Simulation summary

1. CN<sub>2</sub>Nb<sub>2</sub>W (P3m1, trigonal): DFT (PBEsol) volume 10.6 Å³ per atom
2. NaLiSe (#216): PET-OMAD-S (machine-learned potential) volume 22.2 Å³ per atom